Simulation summary

orthorhombic BeO2H2 (011)/cubic Si (100) junction by r²SCAN+rVV10 with HSE06 band edges => VBO (film relative to the substrate) -4.29 eV, CBO (film relative to the substrate) 2.20 eV
R-3m CuAlO2(01-12) on I-42d AgGaS2(101) by r²SCAN+rVV10 with HSE06 band edges => VBO (film relative to the substrate) -0.221 eV, CBO (film relative to the substrate) 1.01 eV
P-62m SrP(10-10) on Fd-3m Ge(100) by r²SCAN+rVV10 with HSE06 band edges => VBO (film relative to the substrate) -0.534 eV, CBO (film relative to the substrate) -0.0692 eV
SiC (110) (F-43m)/cubic K2Se (110) junction, lattice match 4 by r²SCAN+rVV10 with HSE06 band edges => VBO (film relative to the substrate) -0.205 eV, CBO (film relative to the substrate) -0.942 eV
trigonal Cs2PtC2 (11-20)/hexagonal BeO (0001)A junction by r²SCAN+rVV10 with HSE06 band edges => VBO (film relative to the substrate) 3.99 eV, CBO (film relative to the substrate) -4.09 eV
tetragonal Ba2CaWO6 (110)/cubic BaO (100) junction by r²SCAN+rVV10 with HSE06 band edges => VBO (film relative to the substrate) -0.279 eV, CBO (film relative to the substrate) 0.740 eV
F-43m AlAs(110) on I4/m Ba2CaWO6(101), fit 4 by r²SCAN+rVV10 with HSE06 band edges => VBO (film relative to the substrate) 1.72 eV, CBO (film relative to the substrate) -0.541 eV
P3121 GaPO4(0001) on C2/c Ta2O5(100), fit 2 by r²SCAN+rVV10 with HSE06 band edges => VBO (film relative to the substrate) -0.814 eV, CBO (film relative to the substrate) 1.21 eV
TiO2 (110) (P42/mnm)/rhombohedral CuRhO2 (10-14) junction, lattice match 2 by r²SCAN+rVV10 with HSE06 band edges => VBO (film relative to the substrate) -1.86 eV, CBO (film relative to the substrate) -0.781 eV
tetragonal Ba2PbO4 (110)/cubic KHgF3 (100) junction, lattice match 4 by r²SCAN+rVV10 with HSE06 band edges => VBO (film relative to the substrate) 0.765 eV, CBO (film relative to the substrate) 1.01 eV
Fm-3m Rb2O(100) on F-43m AlSb(110) by r²SCAN+rVV10 with HSE06 band edges => VBO (film relative to the substrate) 0.143 eV, CBO (film relative to the substrate) 1.34 eV
C2/m HgCdO2(100) on P63mc AlN(10-10) by r²SCAN+rVV10 with HSE06 band edges => VBO (film relative to the substrate) 0.0857 eV, CBO (film relative to the substrate) -3.71 eV
P21 Te2O5(100) on Pnma YCuS2(001) by r²SCAN+rVV10 with HSE06 band edges => VBO (film relative to the substrate) -2.10 eV, CBO (film relative to the substrate) -1.42 eV
orthorhombic Ca2Si (001)/monoclinic AsS2 (100) junction by r²SCAN+rVV10 with HSE06 band edges => VBO (film relative to the substrate) 1.14 eV, CBO (film relative to the substrate) -0.235 eV
rhombohedral NaInSe2 (10-14)/cubic CaF2 (110) junction by r²SCAN+rVV10 with HSE06 band edges => VBO (film relative to the substrate) 4.42 eV, CBO (film relative to the substrate) -3.29 eV
triclinic HfZrO4 (101) [baddeleyite (-101)]/monoclinic TiS3 (001) junction by r²SCAN+rVV10 with HSE06 band edges => VBO (film relative to the substrate) -0.812 eV, CBO (film relative to the substrate) 3.47 eV
P-3m1 ZrSe2(0001) on R-3m MgAl2Se4(0001) by r²SCAN+rVV10 with HSE06 band edges => VBO (film relative to the substrate) -0.459 eV, CBO (film relative to the substrate) -1.57 eV
trigonal CaMg2Sb2 (0001)/cubic BaZrO3 (110) junction by r²SCAN+rVV10 with HSE06 band edges => VBO (film relative to the substrate) 3.65 eV, CBO (film relative to the substrate) 0.148 eV
tetragonal BiOI (001)/orthorhombic SrBi2Ta2O9 (100) junction by r²SCAN+rVV10 with HSE06 band edges => VBO (film relative to the substrate) 1.35 eV, CBO (film relative to the substrate) -0.378 eV
tetragonal CaMoO4 (001)/tetragonal ZnP2 (001) junction by r²SCAN+rVV10 with HSE06 band edges => VBO (film relative to the substrate) -3.68 eV, CBO (film relative to the substrate) -0.982 eV
tetragonal Ga2AsP (112) [zincblende (110)]/orthorhombic InPO4 (001) junction by r²SCAN+rVV10 with HSE06 band edges => VBO (film relative to the substrate) 2.01 eV, CBO (film relative to the substrate) -0.759 eV
orthorhombic Na2PtO2 (010)/cubic ScPtSb (110) junction, lattice match 2 by r²SCAN+rVV10 with HSE06 band edges => VBO (film relative to the substrate) -1.97 eV, CBO (film relative to the substrate) 0.439 eV
hexagonal MoS2 (0001)/rhombohedral CaPdF6 (01-12) junction by r²SCAN+rVV10 with HSE06 band edges => VBO (film relative to the substrate) 3.80 eV, CBO (film relative to the substrate) 0.807 eV
hexagonal WSe2 (0001)/cubic SnTe (111) junction by r²SCAN+rVV10 with HSE06 band edges => VBO (film relative to the substrate) -1.17 eV, CBO (film relative to the substrate) -0.00527 eV